Formula	System	Theory	Remark	Energy of the initial state relative to the neutral dangling bond alone, H2 in the gas and a hole at the valence edge of In0.5Ga0.5As [eV]	Energy of the transition state relative to the neutral dangling bond alone, H2 in the gas and a hole at the valence edge of In0.5Ga0.5As [eV]
an As dangling bond (backed by one As, one Ga and one In) near the interface of Al2O3 on As-terminated In0.5Ga0.5As(001)	1.4 Å into the In0.5Ga0.5As from interface 2, the lower As-terminated (001) face of In0.5Ga0.5As against Al2O3, total charge +1, reaction: As-H + H on an anion → bare As + H2	r2SCAN	one path at one site in one model; the bonds that change differ from those named; not checked against measurements	0.18	1.05